Calculated properties

HSE06@PBE run on GaS (gallium sulfide), 2D sheet finished: ionization potential = 6.81 eV
GFN1-xTB (tight binding) run on orthorhombic NbWSSe3 (space group Pmm2, #25) finished: volume = 17.7 Å³/atom
RPBE run on InS (indium sulfide), 2D sheet finished: electron affinity = 4.40 eV
DFT (PBE) run on orthorhombic Ni4SbPAs2 (space group Pmm2, #25), 2 + 2 superlattice finished: theoretical band gap = 0.00 eV